DFT results

In the lab, Cu on ZrO2 shows a work of adhesion of 0.65 J/m² (liquid metal). According to r²SCAN+rVV10, the baddeleyite-type ZrO2(−111)–Cu(111) interface (remark: this method failed a lab check: a work of adhesion's change between two substrates) has a work of separation of 0.970 J/m², a work of adhesion Wad (at most 2γ_metal) of 0.965 J/m² and a θc of 119 degrees.
According to r²SCAN+rVV10, MgO(100)/MnO2(100) has a work of separation of 0.847 J/m², a shortest distance across the interface of 2.15 angstrom and a potential step due to the interface dipole of -1.63 eV.